Computed values

- CdGa<sub>2</sub>O<sub>4</sub> [P-42m, no. 111], +2.4% (001) biaxial strain: DFT-r2SCAN ε<sub>s</sub> 7.5
- K<sub>3</sub>TaS<sub>2</sub>Se<sub>2</sub> [Fmm2, no. 42]: DFT-PBEsol ε<sub>s</sub> 7.9
- Mg<sub>2</sub>ZnC<sub>3</sub>N<sub>6</sub> [C2/m, no. 12], at 16 GPa: DFT-PBEsol ε<sub>s</sub> 8.9
- Ca<sub>2</sub>Pb<sub>3</sub>O<sub>8</sub> [C2/m, no. 12]: DFT-PBEsol ε<sub>s</sub> 11.9
- NaAgF<sub>2</sub> [R-3m, no. 166]: DFT-r2SCAN ε<sub>s</sub> 5.0
- 15R-ZnS, +1.6% (0001) biaxial strain: DFT-r2SCAN ε<sub>s</sub> 8.7; vs expt.: unstrained ZnS (phase not stated): static permittivity = 8.4 (radar frequency)
- Sc<sub>3</sub>In<sub>3</sub>Al<sub>2</sub>N<sub>8</sub> [P2/m, no. 10], -1% [010] uniaxial strain: DFT-PBEsol ε<sub>s</sub> 50.0
- 8H-SiC [P6<sub>3</sub>mc, no. 186]: DFT-PBEsol ε<sub>s</sub> 10.6; vs expt.: SiC (6H, P63mc): static permittivity = 10 (300 K)